First-principles data

1. amorphous SiO2 with 4.1 Si-CH3 groups/nm², surface C atom (bonded to 3 H, and to F of the adsorbate; 2.0 Å below the adsorbate-free surface's top heavy atom) beside reacted ClF3 (split into ClF (with no bond to the surface), CH3F (with CH3 from the slab, with no bond to the surface) and F (on Si)), at a coverage of 0.69/nm²: r2SCAN ΔSCF on r2SCAN+rVV10 geometries (remark: its lab check passed, but had no case like this; one small patch, and a learned potential made the glass; other products may be lower) C 1s core-electron binding energy (CEBE) from the adsorbate-free substrate's vacuum level on a scale anchored to one measured line 291.75 eV